{"formula": "homogeneous gas reaction in which WBr5 and Al(CH3)3 swap ligands to yield W(CH3)Br4 and Al(CH3)2Br", "xc": "transition-state theory with Eckart tunneling on PW6B95-D3(BJ)//ωB97X-D3(BJ) (ωB97X-V for some structures)", "remark": "not checked against measurements; part of the path wasn't followed, so the barrier may be higher; overstated, as the saddle lies below the reactants; strong spin-orbit coupling is left out", "decadic logarithm of the reaction rate constant in cm³ per molecule per second at 100 °C in the high-pressure limit": -10.4, "decadic logarithm of the reaction rate constant in cm³ per molecule per second at 200 °C in the high-pressure limit": -11.4, "decadic logarithm of the reaction rate constant in cm³ per molecule per second at 300 °C in the high-pressure limit": -12.0, "decadic logarithm of the reaction rate constant in cm³ per molecule per second at 400 °C in the high-pressure limit": -12.4}
{"formula": "uncovered (110) surface of TiO2 with the rutile structure", "case": "ordered monolayer of the thiol C12H23F3S (R-SH → RS* + H*, R = 12,12,12-trifluorododecyl, H* on a surface anion)", "xc": "r2SCAN+rVV10 on rev-vdW-DF2 geometries", "remark": "not checked against measurements; sensitive to the slab's thickness; a small difference, which magnifies errors", "reaction energy ΔEr per molecule inserted into the monolayer (from 2.61 to 3.49 molecules/nm², negative if downhill) [eV]": -1.5}
{"formula": "alpha-quartz O2Si", "sg": "P3221, No. 154", "case": "pair made of Ge on the Si site and C on the O site, ground-state structure at each charge state q", "xc": "r2SCAN meta-GGA", "remark": "its two charges lie on unlike sites or axes; not checked against measurements", "(-/2-) charge transition level above the VBM [eV]": 4.87, "∂(ε(-1/-2) − E_VBM)/∂P [meV/GPa]": -14, "d(EC − ET)/dp, -1/-2 level [meV/GPa]": 107}
{"formula": "surface Al(CH3)3 splitting into Al(CH3)2 and CH3, all adsorbed, on Al/Co-terminated CoAl(110) precovered with 6.6 CH3 per nm²", "case": "in-plane cell area 0.91 nm²", "xc": "harmonic transition-state theory on r2SCAN+rVV10//rev-vdW-DF2", "remark": "the same calculation in rev-vdW-DF2 missed its lab check on clean surfaces' barriers; the layer rearranges into a higher form than its reference, and a lower one may exist; an adsorbed state may be short-lived; only an estimate, as no saddle converged; the slab's lower magnetic state isn't used; DFT didn't follow the whole path", "300 °C reverse rate constant per site at unit coverages, log10(k/s⁻¹)": -1.5}
{"formula": "AlN(10-10) slab with each top Al terminated by a single NH2 and each top N by a single H", "case": "C atom (in C2H3O2, which has no bond to the surface; bonded to 2 O and C) of reacted acetic acid (split into C2H3O2 (with no bond to the surface) and H (on N)), adsorbed at a surface density of 1.08 × 10¹⁴ per cm²", "xc": "PBEsol ΔSCF on r2SCAN+rVV10 geometries", "remark": "not checked against measurements; other products may be lower", "BE(C 1s) − BE(C 1s, C bonded to 2 O and C in AcOH gas) [eV]": -3.23}
{"formula": "fluorinated bixbyite Y2O3(111) with 3.1 F/nm²", "case": "reaction Y* + F* + SiI4(g) → YI* + SiFI3(g) at a top Y atom (originally bonded to 3 O and 3 F), surface area of 1.94 nm² per cell", "xc": "r2SCAN+rVV10", "remark": "not checked against measurements; a state may be metastable", "ΔE_uptake of the ligand [eV]": -0.50}
{"formula": "rutile GeO2", "case": "Co on the Ge site, spin-polarized, total moment 2 μB at charge state -1 and 3 μB at charge state -2, not the lowest-energy structure but a metastable one at charge state -1", "xc": "HISS", "remark": "a lower electronic state was found", "mass-weighted atomic displacement between the relaxed -1 and -2 charge states [amu^½ Å]": 1.27, "maximum displacement of any atom between the q = -1 and q = -2 geometries [Å]": 0.13}
{"formula": "dissociation of adsorbed NiI2 into adsorbed NiI and I on Ni/Si-terminated NiSi(010) (b < a < c setting)", "xc": "r2SCAN+rVV10//rev-vdW-DF2", "remark": "this method puts whole depositions too far uphill", "ΔrE for separately adsorbed species [eV]": -0.29}
{"formula": "amorphous Ga-Zn oxide (Ga:Zn = 1:1)", "case": "O atom (bonded to 2 Ga and 1 Zn; 2.67 Å from the defect) (the lower in coupling of 2 such) at an O vacancy (charge 0; the missing O was bonded to 3 Ga; nearest metals Ga at 1.6 Å, Ga at 1.7 Å, Ga at 2.4 Å, Zn at 3.0 Å and Zn at 3.4 Å)", "xc": "HSE06 on r2SCAN geometries", "remark": "such values missed their lab check; a learned potential made the glass", "¹⁷O quadrupole coupling constant (C_Q) [MHz]": 6.10}
{"formula": "amorphous indium zinc oxide with an atomic In:Zn ratio of 5:1", "case": "In atom (bonded to 6 O; 3.89 Å from the defect) at an O vacancy holding one H (charge -1; as H on metal; the missing O was bonded to 3 In; nearest metals In at 1.8 Å, In at 2.1 Å, In at 2.4 Å, In at 3.4 Å and In at 3.6 Å)", "xc": "r2SCAN meta-GGA", "remark": "not checked against measurements; a learned potential made the glass; it may ionize in a larger cell; metals trap two of the electrons, and in HSE06 such forms are almost never as stable as charge +1; without the cell's charged background, about 0.2 eV higher per unit of positive charge; with the core hole its sign may differ", "initial-state contribution to the In 1s binding energy shift from the average over In atoms in the defect-free film [eV]": -0.62, "In 1s binding energy shift in the initial-state approximation, relative to the same atom without the defect [eV]": 0.04}
{"formula": "a-InGaZnO (In:Ga:Zn = 3:1:1)", "case": "O atom (bonded to 3 In and 1 Zn; 3.90 Å from the defect) at an O vacancy (charge +2; the missing O was bonded to 2 In and 2 Zn; nearest metals In at 2.0 Å, In at 2.2 Å, Zn at 2.6 Å, Zn at 2.9 Å and Zn at 3.1 Å)", "xc": "HSE06 on r2SCAN geometries", "remark": "such values missed their lab check; a learned potential made the glass; includes a lasting rearrangement of the glass", "¹⁷O quadrupole coupling constant (C_Q) [MHz]": 3.44}
{"formula": "wurtzite GaN", "sg": "P63mc", "case": "P on N's site next to interstitial F, charge +1, Cs symmetry, local vibrational mode: the 3rd highest of 4, an asymmetric Ga-P-Ga stretch, in a phonon gap", "xc": "HSE06 at r2SCAN's lattice", "remark": "its lab check passed, but had no case like this", "harmonic wavenumber ν̃ [cm⁻¹]": 472}